{"compound": "Cs2CaCdBi2", "space_group": "P-4m2", "method": "r2SCAN+rVV10", "C11 [GPa]": 39.1, "C12 [GPa]": 9.0, "C13 [GPa]": 12.5, "C33 [GPa]": 29.3, "C44 [GPa]": 4.6, "C66 [GPa]": 18.6}